thermal ALD of Al3Ti on Al-terminated Al3Ti(110) from Ti(N(CH3)2)3Cp, then Al(CH3)3, doses: 10 Pa for 2 s then 100 Pa for 10 s, with 5 s purges by a mean-field microkinetic model on RPBE//rev-vdW-DF2 (worse than guessing on published processes) (remark: this model missed its lab check; the model has no sink for the precursor's carbon, so any that stays limits growth; saturation is unsure, as dense layers rebuild the surface; the cycles deposit an excess of the co-reactant's metal, with solid C favoured; the co-reactant alone keeps depositing its own metal; not yet steady) -> net number of Al atoms deposited per unit area per cycle at 400 °C 1.6 atoms/nm²
thermal ALD of CuAl on Al/Cu-terminated η2-CuAl(001) (axes b < c < a) from Cu(P(CH3)3)Cp, then Al(CH3)3, doses: 10 Pa for 2 s then 100 Pa for 10 s, with 5 s purges by a mean-field microkinetic model on optB88-vdW//rev-vdW-DF2 (worse than guessing on published processes) (remark: this model missed its lab check; the precursor already loosens a ligand as it lands; the model has no sink for the precursor's carbon, so any that stays limits growth; saturation is unsure, as dense layers rebuild the surface; no growth of CuAl, with solid C favoured; that may be false, as this functional puts deposition too far uphill) -> net number of Al atoms deposited per unit area per cycle at 100 °C 0.00 atoms/nm², net number of Cu atoms deposited per unit area per cycle at 100 °C 0.00 atoms/nm², net number of Al atoms deposited per unit area per cycle at 200 °C 0.00 atoms/nm², net number of Cu atoms deposited per unit area per cycle at 200 °C 0.0088 atoms/nm², net number of Al atoms deposited per unit area per cycle at 300 °C 0.047 atoms/nm², net number of Cu atoms deposited per unit area per cycle at 300 °C 0.052 atoms/nm²